DFT results

With PBEsol+SOC, we obtain for monoclinic NbVSe4 in Pm, monoclinic (in the NbMoSe4 lattice) a magnetization M of 0.25 μ_B/atom.